Crystal, Symmetry, System, Theory, Displacement of Y from the lattice site [Å]
bixbyite In2O3, Ia-3, "yttrium-for-indium substitution, In position of site symmetry C2, defect charge +2", r2SCAN, 0.22